1. C9H4ClN3S2 (P21/c): mTASK hole mass (harmonic mean over directions) 4.070 m_e
2. PtRhScSn (#119), biaxially strained by +4.5% in the (110) plane: DFT (r2SCAN) volume 18 Å³/atom